Computed values

formula & symmetry & functional & Li-site bond distance averaged over the first neighbor shell [angstrom] \\
\hline
Ca2Li3Ga & Cm & r²SCAN & 3.188 \\